First-principles data

- Ca2Rh4GaGe3 [P-4m2]: DFT-r2SCAN Ga quadrupolar coupling magnitude 9.50 MHz, maximum gallium nuclear quadrupole resonance (NQR) frequency 4.75 MHz